| crystal | symmetry | system | theory | remark | result |
|---|---|---|---|---|---|
| BaBi2O4 | C2/m, No. 12 | two-dimensional structure, 2 layers | rev-vdW-DF2 | - | computed smallest direct gap 2.762 eV |
| WAs2 | C2/m | Ir substituting for W, 1 in 12 | r²SCAN+SOC | doubtful: it includes the strain energy of another functional's geometry | energy of substitution 0.3 eV |
| ordered Si0.5Ge0.1Sn0.4 | I-4m2, No. 119 | neutral missing Sn atom (V_Sn) (site 2 of 2), 30-atom cell | r2SCAN meta-GGA | - | greatest distance moved by any host atom 2.791 Å |
| Sc3PdCu2Zn3 | P-62m, No. 189 | - | SevenNet-0 (machine-learned potential) | - | B0 96 GPa |
| Ti3Cu | Pm-3n, No. 223 | neutral Ti-on-Cu antisite (Ti_Cu), 32-atom cell, Ti-rich | MACE-MPA-0 (machine-learned potential) | - | defect formation enthalpy ΔHf 0.6 eV |
| PbCl2 | Fm-3m, No. 225 | neutral interstitial Pb (Pb_i), 24-atom cell, Pb-rich | MS0 | doubtful: it includes the strain energy of another functional's geometry | defect formation enthalpy ΔHf 2.8 eV |
| Mg2Hg2ZnS5 | Cm | neutral Hg-on-S antisite (next to 1 Hg and 3 Mg), 30-atom cell, from the pure elements | HSE06 hybrid DFT | doubtful: two programs disagree under PBEsol | defect formation enthalpy ΔHf 4.0 eV |
| ordered CsMgZn3As1.5P1.5 | C2, No. 5 | - | r²SCAN-L | doubtful: it includes the strain energy of another functional's geometry | formation energy -0.5 eV per atom |
| W2Si | Fddd, No. 70 | - | r2SCAN meta-GGA | - | electronic density of states near the Fermi level (within about 0.4 eV) 0.457 states/eV per atom |
| Mg3Y3PdCu2 | P-62m | (10-10) surface, 6.4 Å film | r2SCAN meta-GGA | - | WF 3.0 eV |
| (001)-oriented Fe3Co2Pt4 surface | C2/m, No. 12 | 15.0 Å film | BEEF-vdW | - | electronic density of states near the Fermi level (within about 0.2 eV) 0.765 states/eV per atom; spin polarisation of the electronic states near the Fermi level -46.52 %; highest spin moment of any atom 3.112 μ_B |
| Pt2B | P6_3/mmc, No. 194 | Hf replacing Pt (Hf_Pt), 2.78% Hf | HSE06 hybrid DFT | - | electronic density of states near the Fermi level (within about 0.4 eV) 0.362 states/eV per atom |
| Zr4TiIn5 | P4/mmm | (110) surface, 4.4 Å film | HSE06 hybrid DFT | - | computed Eg 0.0 eV |
| Y6Ga6SeS2 | C2/m, No. 12 | - | GGA-PBEsol | - | electronic density of states near the Fermi level (within about 0.4 eV) 0.244 states/eV per atom; mixing energy relative to Y2Ga2Se and Y2Ga2S in the R-3m structure 2.511 meV/atom |
| CuAsTe3 | Cmc2_1, No. 36 | - | HSE06 hybrid DFT | - | computed Eg 0.3 eV |
| CaAu8Al4 | C2/m, No. 12 | - | v2-sregTM | - | electronic density of states near the Fermi level (within about 0.4 eV) 0.316 states/eV per atom |
| Sn2GeSi | Ama2 | (010) surface, 12.1 Å film, hydrogen-capped | r2SCAN meta-GGA | - | electron affinity (EA) 4.1 eV |
| NbV2 | P6_3/mmc, No. 194 | - | GGA-PBEsol | - | electronic density of states near the Fermi level (within about 0.4 eV) 1.014 states/eV per atom; G_Hill 45.60 GPa; E_VRH 127.1 GPa; elastic modulus C11 264.2 GPa; elastic modulus C12 168.2 GPa; elastic modulus C13 165.5 GPa |
| CoO8Cl2 | R-3, No. 148 | two-dimensional structure, 1 layer | HSE06 hybrid DFT | - | electron affinity (EA) 4.4 eV |
| Zr2Co3Si5 | C2/c, No. 15 | neutral Co-on-Si antisite (Co_Si) (site 2 of 3), 40-atom cell, from the pure elements | SevenNet-l3i5 (machine-learned potential) | - | defect formation enthalpy ΔHf 0.1 eV |
| gamma-InSe | - | Zn replacing Se (Zn_Se) (site 2 of 2), 1 in 14 | DFT-LDA | doubtful: it includes the strain energy of another functional's geometry | energy of substitution 2.7 eV |
| (11-20)-oriented Sr2PdAl surface | R3m, No. 160 | 17.4 Å film | HSE06 hybrid DFT | - | electronic density of states near the Fermi level (within about 0.2 eV) 0.627 states/eV per atom |
| Ti2Mo | I4/mmm, No. 139 | Hf replacing Ti (Hf_Ti), 1 in 18 | BEEF-vdW | - | electronic density of states near the Fermi level (within about 0.4 eV) 1.520 states/eV per atom |
| (10-10)-oriented Cs2ThI6 surface | P-3m1, No. 164 | 21.7 Å film | SOGGA | - | computed smallest direct gap 3.202 eV |